cubic Cu3HfTe4 (No. 215)
functional: r2SCAN
average Te 3d5/2 screening shift: 0.48 eV

CuAsTe (Pnma)
functional: r2SCAN
average Te 3d5/2 screening shift: 0.52 eV